hexagonal LaPdIn (P-62m, #189) was studied in r2SCAN meta-GGA, where its r2SCAN superconducting gap anisotropy on the Fermi surface equals 26 %, its coherence length ξ of the defect-free superconductor equals 22 nm, its λ$_L$ (clean limit, r2SCAN) equals 87 nm, its r2SCAN product λ⟨ω²⟩ of EPC constant and mean square phonon frequency equals 129 meV² and its α²F-weighted log-average phonon energy from r2SCAN equals 9.4 meV.